DFT results

Be₂V₂O₇ [P1̄] was studied in r2SCAN+rVV10, where its density ρ equals 3.67 g/cc and its cohesive energy per atom equals 6.04 eV atom⁻¹.